formula; space group; method; bulk modulus K [GPa]
Sn2CdBa3O8; Pm; PBEsol; 86